compound & symmetry & functional & random phase approximation (RPA) bulk modulus B [GPa] \\
\hline
rhombohedral HfW$_4$C$_5$ & No. 160 & the RPA on the bulk modulus (on r²SCAN's orbitals) & 360 \\